DFT results

cubic Sr2MnTiO6 (space group No. 225), (111) surface plane, top layer a half-occupied layer of Mn, then SrO3, from the bulk band edges; r2SCAN+U; electron affinity χ: 2.83 eV
orthorhombic ordered Ba0.75Ca0.25O (space group No. 38), (100) surface plane, top layer Ba2O2, then BaCaO2, from the bulk band edges; DFT-HSE06; electron affinity χ: -0.44 eV
MoTeSe (space group R3m); r2SCAN+rVV10; strain ε of the layer when freed from the bulk: -0.2 %; bulk layer spacing d: 6.81 Å; nearest atom-pair distance across the interlayer gap: 3.89 Å
diboron trioxide-II, boron self-interstitial; r2SCAN with HSE06 band edges (remark: further charges may be stable); ZPL energy for electron capture by the +2 charge state: 6.00 eV; reorganisation energy λ for electron capture by a centre of charge +2: 2.85 eV; luminescence peak if a centre of charge +2 captures an electron radiatively: 3.16 eV; 300 K emission peak width (FWHM) for capture of a CBM electron by the +2 charge state: 1.06 eV